ZB InP, complex of silicon at the indium position and magnesium at the indium position, charge 0, atom: Mg with 4 P at 2.49 to 2.58 Å, part of the defect; PBEsol ΔSCF on r2SCAN geometries (remark: such values missed their lab check, which had only other elements; one k-point can split like atoms by about 0.3 eV; the frozen core may make Mg's shifts 10 to 20% too large); core-level Mg 2p binding-energy shift (relative to Mg on In's site at charge -1) 0.37 eV
tetragonal ZrSiO4 (I41/amd), complex of a vacant oxygen site and lanthanum at the zirconium position, charge +2, spin 1/2, about C1 symmetry, nucleus: O with 1 Si at 1.65 Å and 2 Zr at 2.19 to 2.29 Å, 2.29 Å from the atom with the most spin; PBEsol on HSE06 geometries (remark: the defect's images may have set the spin's place); isotropic ¹⁷O hyperfine coupling a -31.0 MHz; axial ¹⁷O hyperfine coupling b (A∥ = a + 2b) -45.1 MHz; quadrupole coupling eQVzz/h of ¹⁷O 3.18 MHz; net spin on the atom (in its Voronoi cell) 0.284 electrons
amorphous In-Ga-Zn-O (In:Ga:Zn = 3:2:1), O atom (bonded to 2 Ga and 1 Zn at 1.86 to 1.99 Å), defect-free, quenched sample 3; LAK on r2SCAN geometries (remark: such values missed their lab check; a learned potential made the glass); quadrupole coupling C_Q of ¹⁷O 5.31 MHz
gas-phase reaction Pt(OAc)2 → Pt(OAc) + OAc; a collision-limit estimate on ωB97M(2)//PBE0-D3(BJ) (remark: not checked against measurements); log10 of an upper bound on the high-pressure rate constant in s⁻¹ (200 °C) -31.6